Ge2HfO16Si3Sn2 (Pmm2) | PBEsol (remark: doubtful: the cell and its end members may not have kept one structure) | energy of mixing ΔE_mix (reference states: SnGeSi2O8 and SnGeHf2O8, both in space group Imm2): 37.34 meV per atom